## (010) Mg2SnO4 surface (Pbam), 4.9 Å thick film
PBE results
EA: 3.4 eV

## Ga2Sc2P3N (I4/mmm)
PBE results
formation energy from the elements: -0.7 eV atom⁻¹

## AlGa3N4 (P1)
r²SCAN results
V/N: 11 A^3/atom

## AgCuAl3 (P3m1), neutral aluminum vacancy (12-fold site), 30-site supercell
LDA results
DOS within ~0.4 eV of EF: 0.294 states/eV per atom

## Zr3CN (R3c), neutral nitrogen vacancy, 30 atoms per supercell, pure elements as reference
PET-OMat-S (machine-learned potential) results
ΔEf: 3.7 eV

## NbWMo2S8 (Cm), 2D sheet, 1L
rev-vdW-DF2 results
DOS within ~0.2 eV of EF: 0.288 states/eV per atom

## Ni2AuAlSb2 (R3m), Sn substituting for Sb (4-fold site), 1 in 8
PBEsol results
substitution energy E_sub: 0.0 eV

## Fe3Co2Pt (P2/m)
r²SCAN results
net magnetic moment μ: 2.2 Bohr magnetons per atom